First-principles data

Calculations on Fe10Al [I4/mmm] with DFT-r2SCAN yield a shear modulus of 66 GPa and a Young's modulus of 175 GPa.
Calculations on Cs₆Tl₂YTe₄F₂₃ [P2/m, #10] with r2SCAN+rVV10 yield a bulk modulus of 18 GPa.